First-principles data

compound, space group, case, functional, remark, result
anatase TiO2 with 1 Zn for Ti and 2 Sb for Ti in 16 formula units, -, "lowest arrangement found, stress-free, space group C2", r2SCAN+rVV10, not checked against measurements, fraction of O character at the top of the valence band 0.77; fraction of Zn character at the top of the valence band 0.17; fraction of Ti character at the top of the valence band 0.06; Ti weight at the conduction band minimum (CBM) 0.97
β-Ga2O3, C2/m, "Ni on Ga's site, octahedral Ga site, charge +1, no free-carrier scattering, averaged over directions", r2SCAN + T-matrix and Boltzmann transport, this method missed its lab check on dopants that give free carriers; the defect's scattering is probably a little low; the change in the bonds probably reaches beyond the atoms calculated, defect density required to reduce the lattice thermal conductivity by 10% at room temperature 1.7e+20 per cm³
monoclinic ZrO2, P21/c, "niobium–hydrogen complex (Nb_Zr–H_i), charge +1, spin 1/2, about C1 symmetry, nucleus: Zr with 7 O at 2.05 to 2.26 Å, 3.54 Å from the atom with the most spin", HSE, not checked against measurements, e²qQ/h (⁹¹Zr) -22.0 MHz; electric field gradient asymmetry parameter 0.29
Ga-Zn-O in the amorphous phase (Ga:Zn at. ratio 5:1), -, "Ga atom (bonded to 5 O; 3.54 Å from the defect) at interstitial H (charge +1; as a hydroxyl; nearest metals Ga at 2.4 Å, Ga at 2.4 Å, Ga at 2.8 Å, Zn at 2.9 Å and Ga at 3.0 Å)", LAK on r2SCAN geometries, such values missed their lab check; a learned potential made the glass, C_Q(⁷¹Ga) -16.2 MHz
otherwise H-covered diamond(111), -, "reaction SiH2(g) → SiH2* (addition to dangling bonds; one Si atom bonds to the bare site) at a bare C atom, a neighbouring C bears H, 0.88 nm² cell", HSE06-D3(BJ)//r2SCAN+rVV10, not checked against measurements; a structure isn't fully relaxed, "reaction energy ΔE, separated reactants → product -2.81 eV"
aqueous-phase Si-C oxidation of SiF3-CH2SiH3 (cluster model of either SiC or SiCO) by H2O2 with F⁻ ion, -, "extra explicit H2O: 3, etchant: 1 M and preassociated, oxidation: multistep", ωB97M-V/SMD//B3LYP-D4, "this method missed its lab check; probably too high, as this functional overestimates saddles with a long O-O bond", "ΔG‡ component at 25 °C from the electronic energy in vacuum 106.4 kJ/mol; ΔΔG‡_solv (continuum model, 25 °C) -2.6 kJ/mol; vibrational zero-point term in the activation Gibbs energy at T = 25 °C -1.6 kJ/mol; ΔH‡_thermal (25 °C, excl. ZPE) -6.8 kJ/mol; entropic component of the activation free energy (−TΔS, 25 °C) 19.0 kJ/mol"
H interstitial near the HfO2/GaAs(110) interface, -, "1.7 Å into the amorphous HfO2 from interface 2, the lower (110) face of GaAs against HfO2, bonded to 1 O at charge +1, bonded to 1 Ga + 1 Hf at charge -1", HISS, "one site in one model; a metastable level in HSE06; the H stays a proton, with its electrons on the stack's own atoms; its depth differs with its charge; the same calculation in HSE06 missed its lab check", 0/-1 trap level above the GaAs valence band edge 0.42 eV
β-Si3N4(0001) with NH2 and NH coverages of 6.0 and 6.0 nm⁻², -, "etch step (*N)2(*NH)Hf(NH2) + HF(g) + H2O(g) → (*N)2(*NH)HfF + H2O(g) + NH3(g) (HF replacing NH2, with H2O as the proton's relay; Hf in place of the reacting Si atom; the site also has a dative bond to *NH), cell area 1.50 nm²", HSE06-D3(BJ)//r2SCAN+rVV10 with a ωB97M-V cluster correction, r2SCAN+rVV10 missed its lab check on barriers; a barrierless path may exist; a higher saddle may lie on the way; the saddle covers only a later part of the step; the saddle covers only part of the step; the saddle may be that of another motion, activation energy of the reverse reaction starting from the adsorbed products 0.19 eV
a-InGaZnO (In:Ga:Zn = 3:1:2), -, "O atom (bonded to 2 In and 1 Ga; 3.48 Å from the defect) at interstitial H (charge +1; as a hydroxyl; nearest metals Zn at 2.3 Å, Zn at 2.5 Å, Zn at 2.8 Å, Ga at 3.1 Å and Zn at 3.1 Å)", r²SCAN, such values missed their lab check; a learned potential made the glass, ¹⁷O QCC (C_Q) 3.38 MHz; quadrupolar asymmetry parameter ηQ 0.30
4H-SiC, -, "scandium on the silicon site adjacent to vanadium on the silicon site, 4H polytype, charge +1, spin 1/2, on the quasi-cubic site of Si and the quasi-cubic site of Si, about C1 symmetry, nucleus: Sc with 5 C at 2.08 to 2.94 Å, part of the defect, 2.17 Å from the atom with the most spin", HSE, -, net unpaired spin inside the atomic Voronoi polyhedron 0.102 electrons; net s-electron spin within the atom's projector augmented-wave sphere 0.007 electrons; p-orbital spin population in the atom's PAW sphere 0.029 electrons; d-projected spin magnetization within the atom's PAW sphere 0.097 electrons
Ti(cyclo[CCHCHCHCH])Cp adsorbed on Si/Ti-terminated Ti5Si3(0001), -, -, rev-vdW-DF2, "the program warned about an electronic state; an adsorbate's ring lies on the surface, and has nearly left its metal", "d(Ti_ads–Si_surf), shortest 2.60 Å; shortest adsorbate-surface Ti-Ti bond length 2.71 Å; d(C_ads–Si_surf), shortest 2.07 Å; d(C_ads–Ti_surf), shortest 2.29 Å; longest Ti–C bond in the adsorbed species 2.46 Å; d_max(C-C) within the adsorbate 1.49 Å"
HfSiO4, I41/amd, "silicon–vacancy complex (Si_Hf–Vac_O), charge -1, spin 1/2, about C1 symmetry, nucleus: Hf with 7 O at 2.06 to 2.32 Å, 3.92 Å from the atom with the most spin", DD-PBE0 on HSE06 geometries, -, net unpaired spin inside the atomic Voronoi polyhedron 0.011 electrons
"Mg-doped 3C-SiC (F-43m, 7.6×10²⁰ cm⁻³, 1.56% of C sites substituted)", -, "neutral dopant in a 3m configuration, repeated periodically, cell clamped at the dopant-free r2SCAN lattice, SO coupling ignored", r²SCAN, "not checked against measurements; another form is close in energy, and other methods may prefer it", "shift of the valence band maximum on doping, referenced to the host atomic cores -0.069 eV; spectral weight retained by the valence band edge 87 %; atom-projected weight of Mg at the valence band edge EV 0.1 %; shift of the conduction band minimum on doping, referenced to the host atomic cores 0.027 eV; fraction of spectral weight preserved at the conduction band edge 82 %; proportion of the CBM wavefunction residing on Mg 2.2 %"
initially clean rutile SnO2(110) with 3.1 O atoms per nm² each replaced by 2 F atoms, -, "reaction O(surface) + 2 HF(g) → 2 F(surface) + H2O(g), 1.29 nm² supercell", rev-vdW-DF2//r2SCAN+rVV10, not checked against measurements; sensitive to the slab's thickness, "ΔEr averaged over coverage from 0 to this value -1.64 eV; avg. reaction energy, initial coverage 2.3 nm⁻², final coverage as stated -1.30 eV"
a-HfO2/a-InGa3Zn2O8 stack, -, "O atom (bonded to 1 H at 0.96 Å, 1 Zn at 1.99 Å, 1 In at 2.17 Å and 1 Hf at 2.36 Å; bonded to the added H; 0.1 Å into the amorphous InGa3Zn2O8 from the interface) at a Ga vacancy with added 2 H (charge +2; spin moment 1 μB; 2.3 Å into the amorphous InGa3Zn2O8 from the interface) in a stack", PBEsol ΔSCF on HSE06 geometries, atoms' shifts narrowly missed their lab check; one small model of the interface; includes a wider rearrangement of the stack; an unsure alignment; atoms move off their sites; the passivant doesn't stay bonded at the defect, initial-state O 1s CLS vs. the mean line of the defect-free a-InGa3Zn2O8 interior 0.80 eV; core-hole relaxation contribution to the O 1s chemical shift vs. the defect-free a-InGa3Zn2O8 interior average 0.68 eV
amorphous In-Zn oxide (In:Zn = 5:1), -, "In atom (bonded to 6 O; 2.83 Å from the defect) at two interstitial H from a split H2 (charge 0; as one H on metal and a hydroxyl; the metals nearest to either H are In at 1.8 Å, Zn at 2.3 Å, In at 2.6 Å, In at 2.8 Å and In at 3.2 Å)", r²SCAN, "such values missed their lab check, which had only other elements; a learned potential made the glass; the sign means little, as η is near 1", ¹¹⁵In quadrupole coupling C_Q (eQV_zz/h) 235 MHz; quadrupolar asymmetry parameter ηQ 0.93
the reaction cyclo[CH(O)CHCHCHCH]* → (Cp)* + O* on Ir(100), -, -, rev-vdW-DF2, -, "O-C separation at the saddle point for the dissociating bond 1.92 Å; ν_imag of the transition state (magnitude, slab frozen) 376 cm^-1; net Bader charge of the adsorbate at the transition state -0.74 e; ΔZPE‡ (forward) -0.09 eV"
amorphous In-Zn oxide (In:Zn = 1:3), -, "O atom (bonded to 3 In and 1 Zn; 2.92 Å from the defect) at interstitial H (charge +1; as a hydroxyl; nearest metals Zn at 2.3 Å, Zn at 2.5 Å, In at 2.8 Å, In at 2.8 Å and In at 3.0 Å)", HSE06 on r2SCAN geometries, such values missed their lab check; a learned potential made the glass; includes a lasting rearrangement of the glass, ¹⁷O QCC (C_Q) -3.37 MHz
the aqueous cleavage of the Si-O bond of Si(OSiH3)2(OCH3)-OSiH3 (a cluster model of SiO2) by H3PO4, -, "3 further explicit waters, etchant at 1 mol/L, associative path", LC-ωPBE-D3(BJ)/SMD//B3LYP-D4, this method missed its lab check; the change with temperature is unreliable; a lower path may exist, log10(k_Eyring/s⁻¹) per bond at 80 °C with 1 mol/L etchant 0.6; log10(k_Eyring/s⁻¹) per bond at 160 °C with 1 mol/L etchant 0.8
monoclinic HfO2, P21/c, "Sc on Hf's site next to interstitial Cu, net spin 0 μB at charge 0 and 1 μB at charge -1, in a metastable form at charge 0", DD-r2SCAN, one charge is never the lowest (negative U), (0/-) acceptor level above the valence band 5.68 eV; (0/-) acceptor level below the conduction band 0.90 eV
α-quartz SiO2(0001) with 9.7 geminal silanols per nm² after substituting F for 9.7 OH per nm², -, "one impact of a neutral 25 eV Ar atom, straight down the normal, aimed 1.19 Å off the F atom sitting 1.3 Å above the top and 1.39 Å off the Si atom at the top, slab at 0 K, depth measured downward from the host's highest atom, negative above", r2SCAN molecular dynamics, "one trajectory, not a mean", depth of the projectile at t = 34.1 fs -1.18 Å; depth of the projectile at t = 42.3 fs -0.63 Å; depth of the projectile at t = 97.7 fs -0.02 Å; depth of the projectile at t = 161.6 fs -1.09 Å; depth of the projectile at t = 211.7 fs -2.67 Å; depth of the projectile at t = 241.1 fs -3.68 Å
substitutional niobium on an copper site in a-Cu50Ta50, -, site-averaged, r²SCAN, not checked against measurements; a learned potential made the glass; only 2 sites gave a value, "formation energy of the substitutional atom, bulk Nb and Cu references 0.61 eV"
Ga-Zn-O in the amorphous phase (Ga:Zn at. ratio 2:1), -, "Ga atom (bonded to 5 O; 3.64 Å from the defect) at interstitial H (charge -1; as H on metal; nearest metals Ga at 1.6 Å, Zn at 2.1 Å, Zn at 2.8 Å, Ga at 2.9 Å and Zn at 3.5 Å)", r²SCAN, "not checked against measurements; a learned potential made the glass; usually not the lowest form at this charge; includes a lasting rearrangement of the glass; without the cell's charged background, about 0.2 eV higher per unit of positive charge; with the core hole its sign may differ", "initial-state ΔBE(Ga 1s) vs. the Ga mean in the defect-free film -0.02 eV; Ga 1s binding energy shift in the initial-state approximation, relative to the same atom without the defect 0.04 eV"
"initially bare Ru(10-10), after adsorbing 1.1 I per nm²", -, "reaction HI(g) → I(surface) + 1/2 H2(g), 0.92 nm² cell", RPBE//r2SCAN+rVV10, r2SCAN+rVV10 missed its lab check; r2SCAN+rVV10's magnetism here may be an artefact, ΔEr averaged over coverage from 0 to this value -1.87 eV
reaction HfCpNCl2* → HfCpCl2* + N* on Hf/N-terminated HfN(100), -, -, RPBE//rev-vdW-DF2, this method puts whole depositions too far uphill, ΔE of reaction with adsorbates at infinite separation 1.78 eV
GaP (F-43m) with a substitutional cadmium concentration of 1.5×10²¹ cm⁻³ (6.25% of the gallium sublattice), -, "periodically repeated neutral dopants, lattice constants fixed at the undoped r2SCAN values, no SOC", LAK on r2SCAN geometries, not checked against measurements, EV − EF (undoped host with the same number of holes in jellium) 0.321 eV
surface-hydroxylated α-Al2O3(0001) with bridge-bonded OH at an areal density of 15.3 nm⁻², -, "gain peak (mostly the O-H stretch of hydrogen-bonded OH bonded to two Al) in the infrared difference spectrum (after less before, reacting groups only, field normal to the surface, 20 cm-1 line width) of the step O-SiMe3* + Al2Me6 → O-Al2Me5* + SiMe4 (earlier: SiMe3(NMe2) binds at O-H and loses NMe2 as HNMe2), 1.4 nm² surface cell", r2SCAN+rVV10, not checked against measurements; the product may have lower forms, "IR intensity increase ΔI per cell, as one line of the same peak height 180 km/mol"
In-Zn-O in the amorphous phase (In:Zn at. ratio 1:1), -, "O atom (of a hydroxyl; neighbours Zn at 2.01 Å (which has 4 O), Zn at 2.07 Å (5 O), In at 2.48 Å (5 O); H at 0.978 Å; 0.98 Å from the defect) at interstitial H (charge -1; as a hydroxyl; nearest metals Zn at 2.4 Å, Zn at 2.5 Å, Zn at 2.8 Å, Zn at 2.8 Å and Zn at 2.8 Å)", LAK on r2SCAN geometries, "such values missed their lab check; a learned potential made the glass; it may ionize in a larger cell; metals trap two of the electrons, and in HSE06 such forms are almost never as stable as charge +1", ¹⁷O QCC (C_Q) -5.80 MHz; quadrupolar asymmetry parameter ηQ 0.13
Ga-Zn-O in the amorphous phase (Ga:Zn at. ratio 1:1), -, "O atom (bonded to 3 Ga and 1 Zn at 1.90 to 2.33 Å), quenched sample no. 8, free of defects", HSE06 on r2SCAN geometries, such values missed their lab check; a learned potential made the glass, ¹⁷O QCC (C_Q) -3.00 MHz
SiH3SiHSiH3–H bond-breaking step Si3H8* → SiH3SiHSiH3* + H* on Si-terminated NiSi2(111) with 5.2 CH2CHCH2 nm⁻² preadsorbed, -, supercell area of 1.15 nm², optB88-vdW//rev-vdW-DF2, "the same calculation in rev-vdW-DF2 missed its lab check on clean surfaces' barriers; the layer has a lower arrangement that the search missed; the surface itself rearranges; the layer rearranges into a lower form than its reference; the search may have missed a lower arrangement of the layer; the barrier may be too low, as DFT didn't follow the whole path", TS energy vs. gas-phase reactant 0.86 eV
hexagonal La2O3, -, "germanium–yttrium complex (Ge_La–Y_La), charge 0, spin 1/2, about Cs symmetry, nucleus: La with 7 O at 2.38 to 2.78 Å, 3.93 Å from the atom with the most spin, mean of 2 alike", HSE, this charge is never the stable one; the isotropic part lacks core polarization, smallest-magnitude principal value of the ¹³⁹La hyperfine tensor 7.19 MHz; intermediate-magnitude principal value of the ¹³⁹La hyperfine tensor 7.41 MHz; largest-magnitude principal value of the HFC tensor A(¹³⁹La) 10.7 MHz
"Ag at the Mo/TaN coincidence phase boundary, (110) plane of Mo against the Ta-terminated (0001) plane of WC-type TaN", -, "interfacial solute density of one atom per 1.05 nm², 15:14 surface cells in coincidence at 0.4°, TaN side strained by 1.4% and -0.7%", r²SCAN, "not checked against measurements; an idealized interface, with no sites tried inside the TaN; the host has moments that may be an artifact", "E_seg^FS, solute from a bulk substitutional site in Mo to the TaN fracture surface (negative = binding) -2.37 eV"